Simulation summary

Within HSE06 (partly with r2SCAN force constants) + T-matrix and Boltzmann transport, a Ru substitutional on C (Ru_C) in 4H-silicon carbide in P63mc (4H, C(k) site, neutral charge state, defect concentration 1×10²⁰ cm⁻³) (remark: the same calculation in r2SCAN missed its lab check; from a small supercell, whose images affect the defect strongly; rough, as it relaxed to another structure than r2SCAN's; that move may be an artifact of one k-point) is found to have an average rate of phonon scattering by defects at 2 THz of 1.6 ns⁻¹, an average rate of phonon scattering by defects at 3 THz of 48 ns⁻¹, an average rate of phonon scattering by defects at 4 THz of 170 ns⁻¹, an average rate of phonon scattering by defects at 6 THz of 140 ns⁻¹, an average rate of phonon scattering by defects at 8 THz of 150 ns⁻¹ and an average rate of phonon scattering by defects at 12 THz of 180 ns⁻¹.